Simulation summary

We ran PET-OMat-S (machine-learned potential) on tetragonal Pd₈Te (#139) (-2% uniaxial deformation along [001]) and found that its volume per atom is 15.9 Å^3/atom.

When monoclinic BeZn₄Se₂Te₃ (#8) is calculated with r²SCAN, the volume per atom is 24.9 Å^3/atom.